First-principles data

compound; symmetry; case; method; remark; isotropic ¹¹B hyperfine coupling a [MHz]; axial ¹¹B hyperfine coupling b (A∥ = a + 2b) [MHz]
BN; F4̄3m; C-for-B substitution, charge 0, spin 1/2, about C3v symmetry, nucleus: B with 4 N at 1.55 to 1.56 Å, 2.35 Å from the atom with the most spin, mean of 3 alike; r2SCAN on HSE06 geometries; "this charge is never the stable one; in a test radical the isotropic part was over 25% off the all-electron value"; 19.4; 1.22